Crystal & System & Functional & Remark & Average ΔE of reaction over the coverage range from zero to the present coverage [eV] \\
\hline
clean Cu(111) surface after uptake of 1.5 S atoms/nm² & reaction 1/2 S2(g) → S(surface), periodic surface cell, 0.66 nm² in area & rev-vdW-DF2//r²SCAN+rVV10 & r2SCAN+rVV10 missed its lab check & -1.98 \\